Calculated properties

According to DFT (PBEsol), stishovite (SiO₂) (remark: doubtful) has a relative total energy (Cc phase taken as zero) of 60.59 meV per atom.